| crystal | space group | system | functional | N(E) within ~0.4 eV of E$_F$ [states/eV per atom] |
|---|---|---|---|---|
| InZnLaCa | #216 | - | r²SCAN | 0.538 |
| Sn$_4$IrLi | #69 | $\mathrm{Au_{Li}}$, substituted fraction x = 1/4 | GGA-PBEsol | 0.270 |